Simulation summary

Calculations on RbPF6 in R-3m with r²SCAN yield a hull distance of 6 meV/atom, a cohesive energy Ec of 4.20 eV per atom and a volumetric mass density of 3.24 g/cm^3. With r²SCAN, we obtain for CuSiSr in P-6m2, no. 187 an E_f of -0.4 eV per atom.